Calculated properties

PBE+D3 predicts that SnGe3O8 (Immm) ([010] axis strained uniaxially by -1.2%) has an electron effective mass m* of 0.20 m₀.

r2SCAN gives B1 LiCl (+1.5% (110) biaxial strain) an electron effective mass m* of 0.47 m₀.

r2SCAN predicts that h-BN has an electron effective mass m* of 0.54 m₀.

PBE+U gives Mg2GeSiO6 (R3) an electron effective mass m* of 0.40 m₀.

PBE predicts that HfSc2O5 (Cmc2_1) has an electron effective mass m* of 1.83 m₀.

r2SCAN predicts that AlScLu2O6 (I4/m) has an electron effective mass m* of 0.89 m₀.

GFN1-xTB (tight binding) gives B6N5As (P-62m) an electron effective mass m* of 0.33 m₀.

PBEsol gives HgMg5Se5Te (P3m1) an electron effective mass m* of 0.13 m₀.

PBE+D3(BJ) predicts that MoSeS (P-6m2) (+1.5% biaxial strain in the (0001) plane) has an electron effective mass m* of 0.75 m₀.

PBE+D3(BJ) gives Sn3ZnO4 (P4mm) an electron effective mass m* of 0.49 m₀.

mBJ gives YScTaNbO8 (P2) an electron effective mass m* of 2.70 m₀.

SCAN predicts that WSnO5 (I4mm) has an electron effective mass m* of 1.31 m₀.

mBJ predicts that ZnMgO2 (Pmn2_1) ([010] axis strained uniaxially by +1%) has an electron effective mass m* of 0.41 m₀.

PBEsol predicts that CsKY2Cd2N4 (I-42m) (-1.6% biaxial strain in the (001) plane) has an electron effective mass m* of 0.24 m₀.

r2SCAN gives Al4YBN6 (P3m1) (under an applied pressure of 12 GPa) an electron effective mass m* of 1.72 m₀.

PBE gives Cs4RbF3Br2 (P4/mmm) an electron effective mass m* of 0.45 m₀.